* pristine TiN(100), MoOF4 adsorbed on a full inhibitor layer of acetylacetone (enol) (bound by Hacac → C5H7O2* + ½ H2; 3.4 per nm²), less one molecule per cell,, A = 1.78 nm² per cell: r²SCAN+rVV10 d(F_ads–Ti_surf), shortest 1.98 angstrom, d(O_ads–Ti_surf), shortest 1.81 angstrom, vertical distance of the precursor's Mo above the undisturbed layer's highest heavy atom -2.1 angstrom, net Bader charge on the adsorbed molecule -1.66 e